Computed values

DFT-PBEsol run on La₂Pt₃AuSi₄ (P-4m2), neutral native lanthanum interstitial, cell size N_atoms = 30 finished: density of states within about 0.4 eV of the Fermi energy = 0.361 states/eV per atom
r2SCAN+rVV10 run on ZrGeO4 (I41/a), Pt substituting for Zr, 1 in 4 finished: substitution energy E_sub = 11.81 eV